We ran transition-state theory on optB88-vdW//r2SCAN+rVV10 on the reaction Ru(tmm)(CO)2* + H2 → RuH(CO)2(tmm·H)* (and then RuC6H8O2 leaves to the gas) on amorphous HfO2 with 6.7 OH per nm², carrying the product of Ru(tmm)(CO)3 → Ru(tmm)(CO)2* + CO (surface cell area 1.19 nm², p = 10 Pa) (remark: not checked against measurements; an upper limit; one patch of a glass that a learned potential made) and found that its log10 of the site-normalized net reaction rate in s⁻¹ at 150 °C, with competing channels neglected is -3.4, its log10 of the site-normalized net reaction rate in s⁻¹ at 250 °C, with competing channels neglected is -2.0, its log10 of the site-normalized net reaction rate in s⁻¹ at 350 °C, with competing channels neglected is -1.0 and its log10 of the site-normalized net reaction rate in s⁻¹ at 450 °C, with competing channels neglected is -0.3.